DFT results

| Compound | Space group | Method | Colour CIELAB (L*) | Colour CIELAB (a*) | Colour CIELAB (b*) | Colour CIELAB (C*) |
|---|---|---|---|---|---|---|
| tetragonal Fe4Ni3 | No. 139 | r2SCAN | 82 | -1 | 4 | 4 |
| NbW3Mo4 | Pmmm | r2SCAN | 79 | 2 | -1 | 3 |